DFT results

Within MACE-MPA-0+D3(BJ) (machine-learned potential), the neutral V_Si defect (site 2 of 2) in HfO8Si2Sn in I-4m2 (36-atom cell, from the pure elements) is found to have a formation enthalpy of 14.3 eV.
The neutral V_O defect (next to 1 Ge and 2 Si) in GeO4Si in Cmmm (under +2% of biaxial strain in the (001) plane ({001} on the underlying tetragonal axes), 24-atom cell) was studied in GGA-PBEsol, where its mean radial shift ⟨Δr⟩ of the defect's first neighbours (negative if inward) equals -0.183 Å and its largest atomic shift in the host crystal equals 0.729 Å.
Ge2IN in Pmn21 was studied in rev-vdW-DF2, where its lattice constant a equals 3.747 Å, its cell length b equals 9.673 Å, its unit-cell edge length c equals 5.146 Å, its volumetric mass density equals 5.096 g cm⁻³, its mean distance to the closest neighbouring atom equals 2.196 Å and its mean spacing of neighbouring layers equals 9.673 Å.
a (11-20)-oriented O2-lithium cobalt dioxide surface in P63mc (5.6 Å film) was studied in PBE+U, where its electron affinity (EA) equals 4.3 eV.
The neutral V_Se defect (next to 1 Cu and 3 Ir) in CuFeIr4Se8 in F-43m (28-atom cell) was studied in LDA (remark: not the ground state), where its density of states within about 0.4 eV of the Fermi energy equals 0.544 states/eV per atom, its spin polarisation near the Fermi level equals -26.59 %, its total magnetization of the cell equals 7.303 Bohr magnetons and its maximum local spin moment equals 3.182 Bohr magnetons.
a (100)-oriented As2BiGa3 surface in I-4m2 (4.2 Å film) was studied in GGA-PBE, where its ionization potential (IP) equals 4.4 eV.
A two-dimensional (2D) nanosheet of Ga2GePbTe2 in C2/m (2 layers) was studied in rev-vdW-DF2, where its work function equals 4.6 eV.
Within GGA-PBE, a neutral Hf vacancy in HfZrN in Pmn21 (24-atom cell) is found to have a density of states within about 0.4 eV of the Fermi energy of 0.576 states/eV per atom.
N2OSiTi in Cc was studied in HSE, where its calculated maximum bandgap in the neighbourhood of the Fermi energy equals 3.811 eV and its calculated energy gap between occupied and unoccupied states equals 3.811 eV.
Within GGA-PBE, a (11-20)-oriented CdSeTeZn surface in R3m (12.7 Å film) (remark: doubtful: it includes the strain energy of another functional's geometry) is found to have a specific surface energy of 0.1 J/m^2.
Within GGA-PBEsol, the neutral V_Si defect (site 1 of 4) in HfSi4Ti3 in Pm (32-atom cell) is found to have a density of states within about 0.4 eV of the Fermi energy of 0.517 states/eV per atom.
Within revPBE, the (100) surface of MoCo2B4 in Immm (7.6 Å film) (remark: doubtful: it includes the strain energy of another functional's geometry) is found to have a specific surface energy of 2.8 J/m^2.
Within GGA-PBEsol, Ge2SeSnTe2 in P3m1 is found to have a frequency of the lowest Γ-point optical mode (negative values denote imaginary frequencies) of 62.09 cm⁻¹.
Within LDA, a two-dimensional (2D) nanosheet of graphite (carbon) in P63/mmc (1 layer) is found to have an energy of cleavage of 0.2 J/m^2.
A (100) film of Ni2GeSi (about 9 Å thick, with Pt for the outermost Ge) was studied in WC, where its density of states within about 0.2 eV of the Fermi energy equals 0.493 states/eV per atom.
Within GGA-PBEsol, the C_N defect in molybdenum mononitride in P63/mmc (1 in 16) is found to have a substitution energy E_sub of 0.6 eV.
Within PET-OMat-S (machine-learned potential), Co2PtPd in Pmmm is found to have a bulk modulus of 149 GPa.
Within LDA, Mo4OSSe3Te3 in Pm (remark: doubtful: it includes the strain energy of another functional's geometry) is found to have a ΔE_f of -0.6 eV per atom.
A film with its surfaces parallel to the (0001) planes of Hg3Li (about 7 Å thick, with Au for the outermost Hg) was studied in LDA, where its density of states within about 0.2 eV of the Fermi energy equals 0.354 states/eV per atom.
a (100)-oriented AlAsGa4P4 surface in Imm2 (5.8 Å film) was studied in GGA-PBEsol, where its mean distance to the closest neighbouring atom equals 2.353 Å, its slab thickness d between the centres of the outermost atoms equals 4.473 Å and its minimum interatomic distance equals 2.325 Å.
a (110)-oriented zinc-blende GeSi surface (9.8 Å film, hydrogen-capped) was studied in WC, where its electron affinity (EA) equals 3.2 eV.
A two-dimensional (2D) nanosheet of In2SeTe in R3m (2 layers) was studied in MACE-MPA-0+D3(BJ) (machine-learned potential), where its energy of cleavage equals 0.3 J/m^2.
Within LAK, the neutral V_Pb defect in PbS2Ta in P63/mmc (32-atom cell) (remark: doubtful) is found to have a density of states within about 0.4 eV of the Fermi energy of 0.357 states/eV per atom.
Within rev-vdW-DF2, BST 50/50 in Fm-3m (remark: doubtful: the cell and its end members may not have kept one structure) is found to have a ΔE_mix vs. I4/mcm SrTiO3 and I4/mcm BaTiO3 of 8.817 meV per atom.
The (010) facet of anduoite (ruthenium diarsenide) (12.3 Å film) was studied in HSE, where its electron affinity (EA) equals 4.6 eV.
The C_B defect in dinickel boride in I4/mcm (1 in 8) was studied in r²SCAN+rVV10, where its substitution energy E_sub equals 2.3 eV.
Cu3Ni in Pmmm was studied in PET-MAD-S 1.6 (machine-learned potential), where its volume per atom equals 11 Å³/atom.
The (100) surface of In4AlAs5 in I-4m2 (6.4 Å film) was studied in GGA-PBEsol, where its ionization potential (IP) equals 4.9 eV.
Within GGA-PBE, Ge4NbO16Sc2Ta in C2 (remark: doubtful: it includes the strain energy of another functional's geometry) is found to have a ΔE_mix vs. I-4 ScGe2NbO8 and I-4 ScGe2TaO8 of -0.017 meV per atom.
Within GGA-PBE, a (11-20)-oriented GaHgO4Sc surface in R3m (6.7 Å film) is found to have an ionization potential (IP) of 5.9 eV.
Within LDA, CoTi in R-3m is found to have a calculated bandgap energy of 0.0 eV. Measurements on CoTi (Pm-3m) find a band gap of 0 eV (a metal, no gap).
A two-dimensional (2D) nanosheet of GeSe2Sn in P21/m (1 layer) was studied in HSE06@PBE, where its electron affinity (EA) equals 3.8 eV.